DD-r²SCAN predicts that a substitutional carbon impurity at the aluminum site in α-alumina (space group R-3c) (net spin 0 μB at charge +1 and 1 μB at charge 0) has a total mass-weighted distortion ΔQ (+1/0) of 1.54 amu^½ Å and a maximum displacement of any atom between the q = +1 and q = 0 geometries of 0.20 Å.
r²SCAN gives a substitutional zinc impurity at the nitrogen site in ditantalum nitride (space group P-31m) (the lowest of the inequivalent sites) a partial charge on zinc from Bader analysis of -1.35 e, a local magnetic moment on Zn of 0 μ_B, a relaxation volume ΔV_rel of 14.6 Å^3 and a d_min(Zn-Ta) of 2.39 Å.
HISS + one-dimensional multiphonon theory with HSE06 coupling gives a substitutional vanadium impurity at the silicon site in sinoite (disilicon dinitride oxide) (net spin 2 μB at charge -1 and 3 μB at charge -2) (remark: such values missed their lab check badly, and real capture can be far faster) a σn (direct multiphonon, 300 K, q = -1) of 7.3e-20 cm².
HSE gives As on Al's site near the interface of Al2O3 on cation-terminated In0.5Ga0.5As(001) (5.8 Å into the amorphous Al2O3 from interface 1, the upper cation-terminated (001) face of In0.5Ga0.5As against Al2O3, at a site bonded to 5 O) (remark: one site in one model) a total spin magnetisation in charge state +2 of 0.00 μ_B, a closest-neighbor bond length of the As atom, to O, charge state +2 of 1.651 Å and an IAO charge on the arsenic atom (q = +2) of 2.04 e.
HSE gives an As vacancy near the interface of pseudomorphic Al0.25Ga0.75As on GaAs(001) (6.4 Å into the GaAs from interface 1, at a site bonded to 4 Ga) (remark: one site in one model; the defect moves or rebonds away from this site; this method missed its lab check) an isotropic 69Ga hyperfine parameter at the most spin-polarized atom in charge state -2 of -152.0 MHz.
transition-state theory on rev-vdW-DF2//r²SCAN+rVV10 predicts that the reaction GaCl3(g) + H* → GaCl2* + HCl(g) (exchange with a surface group; the two bonds swap partners) at a surface Sn atom next to Ge on H-terminated Ge(001)-(2×1) (2.56 nm² cell) (remark: not checked against measurements) has a log10 of the reaction rate per free site in s⁻¹ from the gas at 1 Torr and 300 °C of 0.9, a log10 of the reaction rate per free site in s⁻¹ from the gas at 1 Torr and 400 °C of 1.1, a log10 of the reaction rate per free site in s⁻¹ from the gas at 1 Torr and 500 °C of 1.2, a log10 of the surface reaction rate constant in s⁻¹, starting from the adsorbed state, at 300 °C of 5.7, a log10 of the surface reaction rate constant in s⁻¹, starting from the adsorbed state, at 400 °C of 6.8 and a log10 of the surface reaction rate constant in s⁻¹, starting from the adsorbed state, at 500 °C of 7.7.
rev-vdW-DF2 predicts that the band of the umbrella of CH3 bonded to Si (3 modes per cell) at the reacting site before the step O-SiMe3* + AlMe3 → O-AlMe2* + SiMe4 (earlier: SiMe3(NMe2) binds at O-H and loses NMe2 as HNMe2) on α-cristobalite SiO2(101) surface with 4.9 single silanol groups per nm² (1.6 nm² cell) (remark: not checked against measurements) has an absolute IR intensity A per cell (E-field perpendicular to the surface) of 17 km/mol.
ωB97M-V//r²SCAN+rVV10 gives the reaction In(CH3CN)* + CH3CN(g) → In(CH3CN)2* at a top In atom (originally bonded to 6 F) on (01-12) InF3 (1.17 nm² cell) (remark: not checked against measurements; a state may be metastable) a reaction energy of the ligand's uptake of 0.00 eV.
r²SCAN predicts that an O atom (bonded to 2 Ga and 1 Zn; 3.08 Å from the defect) at an O vacancy with one H 2.5 Å away (charge +1; as H on metal; the missing O was bonded to 3 Ga; the metals nearest to the vacant site are Ga at 1.8 Å, Ga at 2.2 Å, Ga at 2.3 Å, Zn at 2.8 Å and Ga at 3.1 Å) in amorphous In-Ga-Zn-O (In:Ga:Zn = 1:4:1) (remark: such values missed their lab check; a learned potential made the glass) has a ¹⁷O NMR quadrupolar coupling parameter C_Q of 4.59 MHz and a η (EFG) of 0.78.
rev-vdW-DF2//r²SCAN+rVV10 gives the reaction O-H* + SiH4 → O-SiH3* + H2 (first ligand exchange) on hydroxylated monoclinic HfO2(-111), with 2.3 terminal OH and 2.3 bridging OH per nm² (1.31 nm² cell) (remark: r2SCAN+rVV10 missed its lab check on barriers; the saddle may be that of another motion) an activation energy from the adsorbed state of 0.48 eV, an E(TS) − E(separated reactants) of 0.25 eV, a reverse barrier from the adsorbed products of 1.29 eV and a maximum rise in energy from any state to a later one on the full reaction and desorption profile of 0.48 eV.
HSE06//r²SCAN+rVV10 predicts that the removal of one surface atom as CBr2(g) on diamond(100)-(2×1), with one H on each dimer atom, after replacing 4.0 H per nm² by Br (1.01 nm² cell) (remark: not checked against measurements; an upper bound) has an energy required for removal at the least strongly held site found, any ligands being taken from the surface of 9.63 eV.
PBEsol on HSE06 geometries gives a substitutional nickel impurity at the titanium site in anatase (titanium dioxide) (charge -1, spin 1/2, about D2d symmetry, nucleus: Ni with 6 O at 1.85 to 1.99 Å, part of the defect and with the most spin) (remark: transition-metal guests' couplings missed their lab check; much of the isotropic part may be the PAW potential's error; the orbital term is left out, and may be large) a Fermi contact term for ⁶¹Ni of 56.5 MHz.
r²SCAN predicts that bulk ZnSe (F-43m) in which 1.56% of the selenium sites are occupied by nitrogen (impurity density 3.4×10²⁰ cm⁻³) (periodic array of neutral dopants, at the undoped r2SCAN lattice) (remark: the same calculation in HSE06 missed its lab check) has a Δm*_opt/m*_opt due to SOC (undoped host, rigid bands, same p) of 15 %.
PBEsol on r²SCAN geometries gives a substitutional gold impurity at the silicon site in zirconium disilicide (space group Cmcm) (the lowest of the inequivalent sites) (remark: not checked against measurements) a solution energy of Au relative to bulk Au and bulk Si of -0.06 eV.
HSE06 on r²SCAN geometries gives a Zn atom (neighbours O at 1.82, 1.87 and 2.02 Å; nearest metal Ga at 2.86 Å; 2.08 Å from the defect) at an O vacancy with one H 2.4 Å away (charge 0; as H on metal; the missing O was bonded to 1 Ga and 3 Zn; the metals nearest to the vacant site are Ga at 1.7 Å, Zn at 2.1 Å, Zn at 2.1 Å, Zn at 2.5 Å and Ga at 3.2 Å) in amorphous Ga-Zn oxide (Ga:Zn = 1:5) (remark: a learned potential made the glass; this form is never the stable one in HSE06) a l = 0 component of the spin population in the atom's PAW augmentation sphere of -0.001 electrons, a p-orbital spin population in the atom's PAW sphere of 0.010 electrons and a net spin of d character in the atom's projector augmented-wave sphere of 0.012 electrons.
HSEsol predicts that the complex formed by a substitutional magnesium impurity at the indium site and a substitutional zirconium impurity at the indium site in bixbyite indium oxide (in its lowest form at each charge) (remark: not checked against measurements) has a defect relaxation volume in charge state +1 at EF = E_VBM of -3.9 Å^3 and a relaxation volume ΔV_rel of the +1 charge state, Fermi energy at the conduction band edge of 1.7 Å^3.
TASK on r²SCAN geometries predicts that ZnO (P63mc) with P on 2.78% of the Zn sites (1.2×10²¹ cm⁻³) (periodic array of neutral dopants, at the undoped r2SCAN lattice, site symmetry m, no spin-orbit coupling) (remark: not checked against measurements; another form is close in energy, and other methods may prefer it) has a v_doped/v_undoped (band velocity at the Fermi surface, supercell folding corrected) of 0.92, a spectral weight of the band crossing EF after unfolding of 89 %, a P-projected weight of the band at EF of 2.0 % and a band weight on replaced host atom (undoped, at FS) of 1.2 %.
LC-ωPBE-D3(BJ)/SMD//B3LYP-D4 gives H2O2-mediated Zr–O bond scission in the ZrO2 model cluster Zr(OH)2F-OZr(OH)3 in water without cleavage of the etchant's O–O bond (3 further explicit waters, etchant at 1 mol/L, a path on which the metal first binds the new group) (remark: this method missed its lab check; the change with temperature is unreliable; the metal has fewer neighbors than in many solids, so may react far more easily than its film; the metal may hold too few waters; ωB97M-V's barriers on metals are below measured ones; forms with a further bridge, which can be much lower, were left out) a decadic logarithm of the Eyring–Polanyi rate per bond in s⁻¹ at 80 °C with etchant at 1 mol dm⁻³ of 4.4.
HSE06-D3(BJ)//r²SCAN+rVV10 predicts that the reaction Sc(NH2)3* → Sc vacancy + Sc(NH2)3(g) at a top Sc atom (originally bonded to 5 F) on fivefold-coordinated site on ScF3(100) (1.62 nm² cell) (remark: not checked against measurements; a state may be metastable; includes a rearrangement of the surface; the vacancy's form may be peculiar to r2SCAN+rVV10) has an E_des of the etch product of 6.18 eV.
r²SCAN ΔSCF predicts that an O atom (neighbours Ga at 1.85 Å (which has 4 O), Zn at 2.09 Å (5 O), In at 2.10 Å (4 O); 3.0 Å from the defect) at an O vacancy holding one H (charge +1; as H on metal; the missing O was bonded to 3 In and 1 Ga; nearest metals Ga at 1.9 Å, In at 2.3 Å, In at 2.5 Å, In at 2.8 Å and In at 3.5 Å) in amorphous In-Ga-Zn-O (In:Ga:Zn = 10:1:1) (remark: not checked against measurements; a learned potential made the glass; without the cell's charged background, about 0.2 eV higher per unit of positive charge) has an O 1s core-level binding energy shift relative to the O average in the defect-free film of 0.61 eV.
r²SCAN gives a single interstitial Cr atom in a-InGaZnO4 (charge +3, mean over cells) (remark: a learned potential made the glass) a Bader charge of Cr at the start of migration of 1.85 e, a M_tot at the migration IS of 3 μ_B, a distance between Cr and the closest neighboring atom in the initial configuration for migration of 1.90 Å and a distortion energy of the amorphous matrix in the initial state of migration of 5.61 eV.
HSE06-D3(BJ)//r²SCAN+rVV10 gives the etch step *GaCl2 + Cl2(g) → *GaCl2-Cl + Cl (on 1 N), where Cl is shared with Ga (Cl2 splitting its Cl-Cl bond; once the site has reacted with 2 Cl2) on uncovered GaN (10-10) crystal face (0.99 nm² cell) (remark: the reference surface relaxed to a lower form; the saddle covers only a later part of the step; the site starts with other ligands than the equation's) a computed electronic gap of the thin slab model at the TS geometry, counting surface states of 2.27 eV.
rev-vdW-DF2 gives the surface reaction cyclo[C(CC)CHCHCHCH](ads) → cyclo[C(CC)CCHCHCH](ads) + H(ads) on RuAl(110) with mixed Al/Ru termination (remark: not checked against measurements) a reaction energy for separately adsorbed reactants and products of 0.00 eV.
r²SCAN+rVV10//rev-vdW-DF2 gives the decomposition of surface-bound SiCl4 to surface-bound SiCl3 and Cl on Si-terminated NbSi2(10-12) bearing an Cl precoverage of 9.1 per nm² (1.53 nm² cell) (remark: the same calculation in rev-vdW-DF2 missed its lab check on clean surfaces' barriers; the surface itself rearranges; the layer rearranges into a lower form than its reference; the layer has a lower arrangement that the search missed; the barrier may be too high, as the path starts above the reactants' lowest state; counts from the reactant's rearranged layer; the top may be too high, as its layer is in a higher form than the reactant's; the search may have missed a lower arrangement of the layer; may include a further rebuilding of the surface; the barrier may be too low, as DFT didn't follow the whole path) an Ea from the adsorbed reactant of 2.35 eV.
r²SCAN+rVV10 on rev-vdW-DF2 geometries gives an ordered monolayer of the phosphonic acid C6H2F5O3P (R-PO(OH)2 → RPO3H* + ½ H2, R = pentafluorophenyl) on clean Ag(111) (3.97 molecules per nm², 2 per cell) (remark: not checked against measurements) a reaction energy per molecule relative to the uncoated surface and gas-phase molecules (negative = favorable) of -1.85 eV and a surface work function prior to functionalisation of 4.55 eV.
r²SCAN+rVV10//rev-vdW-DF2 predicts that the reaction HCl* → Cl* + H* on Ni-terminated δ-Ni2Si(100) (axes b < a < c) precovered with 2.9 PF3 per nm² (1.05 nm² cell) (remark: the same calculation in rev-vdW-DF2 missed its lab check on clean surfaces' barriers; the clean surface's value is doubtful) has a ΔΔE_TS (covered − clean, each vs. gas phase) of -0.03 eV.
rev-vdW-DF2 gives CH3CHCH3 adsorbed on the Si/Ti-terminated Ti5Si3(0001) surface (remark: the program warned about an electronic state) a net atoms-in-molecules (AIM) charge of the adsorbate of -0.63 e, a Δφ on adsorption at 1.44 nm² per adsorbate of -0.54 eV and a highest harmonic vibrational frequency of the adsorbate of 3019 cm-1.
optB86b-vdW on r²SCAN geometries predicts that gallium diffusing by the vacancy mechanism in dititanium nitride (space group P4_2/mnm) (on Ti's site, paired with a vacancy of Ti, rich limits set by the pure elements or spontaneous vacancies, ignoring other compounds) (remark: the same calculation in r2SCAN missed its lab check; diffusion in real samples may be far faster) has a Ti-rich activation energy for diffusion via equilibrium vacancies of 5.74 eV and a N-rich activation energy for diffusion via equilibrium vacancies of 3.56 eV.
DD-r²SCAN gives Al on Si's site next to interstitial C in diamond cubic Si (space group Fd-3m) (net spin 1 μB at charge 0 and 0 μB at charge -1, in a metastable form at charge -1) (remark: such barriers missed their lab check, and real ones can be far lower) a classical activation energy for electron capture at charge 0, from the CC diagram of 0.07 eV, a Marcus barrier for electron capture in charge state 0 of 0.06 eV and a non-radiative hole-capture barrier by Marcus theory, starting from charge state -1 of 1.81 eV.
optB88-vdW//rev-vdW-DF2 gives the ring-opening step cyclo[CCHCHCHCH]* → CHCHCHCCH* on the Al-terminated NiAl(100) surface (remark: the same calculation in rev-vdW-DF2 missed its lab check) an Ea from the adsorbed reactant of 1.41 eV.
r²SCAN+rVV10 predicts that Tb-doped antipolar orthorhombic Pbca ZrO2 with 6.25% Tb on the cation sites and 1.56% charge-compensating O vacancies on the O sites (stress-free, one quasi-random Zr30Tb2O63 cell) (remark: not checked against measurements) has an energy relative to the polar orthorhombic Pca2_1 phase of -8.4 meV per formula unit.
r²SCAN predicts that a substitutional carbon impurity at the aluminum site in wurtzite aluminum nitride (net spin 1 μB at charge 0 and 0 μB at charge -1) (remark: such barriers missed their lab check, and real ones can be far lower) has a classical activation energy for electron capture at charge 0, from the CC diagram of 0.01 eV, a Marcus barrier for electron capture in charge state 0 of 0.01 eV and a non-radiative hole-capture barrier by Marcus theory, starting from charge state -1 of 0.49 eV.